Crystal  Symmetry  Functional  Result
tetragonal Zr2Ni9Sn  No. 123  r2SCAN  electric field gradient Vzz at Zr 0.94 ×10²¹ V/m²; η of the EFG at Zr 0.00; magnitude of e²qQ/h at the Zr site 3.98 MHz; max. NQR freq. (Zr) 1.19 MHz; electric field gradient Vzz at Sn 0.82 ×10²¹ V/m²; η of the EFG at Sn 0.00
orthorhombic YCoC2  No. 63  r2SCAN  electric field gradient Vzz at C -2.27 ×10²¹ V/m²; η of the EFG at C 0.64
hexagonal CaCu3Al2  No. 191  r2SCAN  electric field gradient Vzz at Ca 0.88 ×10²¹ V/m²; η of the EFG at Ca 0.00; magnitude of e²qQ/h at the Ca site 0.873 MHz; max. NQR freq. (Ca) 0.187 MHz; electric field gradient Vzz at Cu -1.06 ×10²¹ V/m²; η of the EFG at Cu 0.68
orthorhombic C5H4BrNO  No. 33  r²SCAN+rVV10  electric field gradient Vzz at O 14.5 ×10²¹ V/m²; η of the EFG at O 0.43; magnitude of e²qQ/h at the O site 8.96 MHz; max. NQR freq. (O) 2.60 MHz; electric field gradient Vzz at N -7.99 ×10²¹ V/m²; η of the EFG at N 0.07